We ran ωB97M-V/SMD//B3LYP-D4 on the first transition state for V–O bond cleavage in VO(OH)2-OVO(OH)2 (V2O5 cluster model) by HCl in water (3 further explicit waters, etchant at 1 mol/L, its parts already together, a path on which the metal first binds the new group; at this point: V-Cl forms and H transfer) and found that its V-O Wiberg bond order (bond to the leaving group) is 0.39, its intrinsic atomic orbital charge on the central V is 1.43 e, its intrinsic atomic orbital charge on the leaving O is -0.77 e and its V-Cl Wiberg bond order (forming bond) is 0.51.
We ran ωB97M-V/SMD//B3LYP-D4 on the first transition state for V–O bond cleavage in VO(OH)2-OVO(OH)2 (V2O5 cluster model) by HF in water (3 further explicit waters, etchant at 1 mol/L, a path on which the metal first binds the new group; at this point: V-F forms) and found that its V-O Wiberg bond order (bond to the leaving group) is 0.79, its intrinsic atomic orbital charge on the central V is 1.50 e, its intrinsic atomic orbital charge on the leaving O is -0.72 e and its V-F Wiberg bond order (forming bond) is 0.09.